Calculated properties

formula; symmetry; system; method; remark; result
AlGaN2; P3m1; (11-20) surface, 7.9 Å film; PBE; doubtful: it includes the strain energy of another functional's geometry; surface energy per unit area 2.02 J/m^2
Se1 Ta2; P4/nmm, No. 129; Nb on the Ta site (8-fold site), 1 in 16; r²SCAN+D3(BJ); -; "unit-cell parameter a 3.368 Å; unit-cell parameter c 9.902 Å; average bond length at the dopant site (8 nearest neighbors) 2.782 Å; volume change per atom -0.069 %"
copper indium selenide; P-4m2, No. 115; neutral Cu vacancy, 32-atom cell, from the pure elements; r²SCAN; -; E_form 0.46 eV
C1 Ge10 P12 Si1; -; 2D form; PBE; -; electron affinity (EA) 4.20 eV